First-principles data

| Compound | Space group | Theory | Density of states N(E) averaged over approximately EF ± 0.2 eV [states/eV per atom] | Voigt–Reuss–Hill shear modulus [GPa] | Modulus of elasticity (Hill average) [GPa] | Single-crystal elastic constant C11 [GPa] | Single-crystal elastic constant C12 [GPa] | Single-crystal elastic constant C13 [GPa] |
|---|---|---|---|---|---|---|---|---|
| ZrTaNb2N4 | P4mm | GGA-PBEsol | 0.409 | 133.7 | 351.7 | 500.9 | 285.7 | 190.2 |